ScGa5InP7 (R3m, rhombohedral) was studied in GGA-PBEsol, where its ΔH_f equals -0.42 eV per atom.
AuCsC2 (P4_2/mmc, tetragonal) was studied in GGA-PBEsol, where its directionally averaged hole effective mass (harmonic mean) equals 0.775 m₀, its single-crystal elastic constant C11 equals 192.6 GPa, its single-crystal elastic constant C12 equals 2.73 GPa, its single-crystal elastic constant C13 equals 5.99 GPa and its single-crystal elastic constant C33 equals 13.90 GPa.